{"formula": "WSSe bilayer undergoing AbA BcB → AbA CaC interlayer sliding, layers Se-W-S (lower) and S-W-Se (upper) counted from the bottom", "case": "under a vertical pressure of 4 GPa, sites lettered from the bottom, anions in capitals", "xc": "r²SCAN+rVV10", "remark": "not checked against measurements", "shear domain-wall energy per unit length in the FK model [eV/nm]": 1.504, "tensile DW energy (FK model) [eV/nm]": 2.387, "tensile domain wall thickness in the FK model [nm]": 4.40}